We ran r²SCAN on Ta on In's site in bixbyite In2O3 [Ia-3] (on the 24d site with 6 O neighbours at a mean 2.19 Å) and found that its distance from the Ta atom to its nearest neighbour, O (charge +2) is 1.97 Å and its displacement of the Ta atom from the lattice site (charge +2) is 0.01 Å.
We ran r2SCAN+rVV10 on CoCp(CO)2 adsorbed on bare α-Al2O3(0001) (coverage 0.73 per nm², intact) and found that its shortest bond from adsorbate O to surface Al is 2.00 Å, its largest change in Co-C bond length on adsorption is -0.037 Å, its largest change in C-C bond length on adsorption is 0.037 Å and its largest change in C-O bond length on adsorption is 0.025 Å.